Simulation summary

## a-InGaZnO4 cooled at a rate of 3 × 10¹² K/s, O atom (bonded to 2 In and 2 Ga; 2.75 Å from the defect) at an O vacancy holding one H (charge +1; as H on metal; the missing O was bonded to 3 In and 1 Zn; nearest metals Zn at 2.0 Å, In at 2.0 Å, In at 2.7 Å, In at 3.1 Å and Ga at 3.3 Å)
DFT-r2SCAN results
remark: such values missed their lab check; a learned potential made the glass
¹⁷O quadrupole coupling constant (C_Q): -1.44 MHz
EFG tensor asymmetry: 0.20

## In-Ga-Zn oxide (amorphous, 10:1:1 metal atomic ratio), O atom (bonded to 4 In at 2.17 to 2.28 Å), defect-free, melt-quenched sample 1
DFT-r2SCAN results
remark: such values missed their lab check; a learned potential made the glass
¹⁷O quadrupole coupling constant (C_Q): -1.34 MHz
EFG tensor asymmetry: 0.72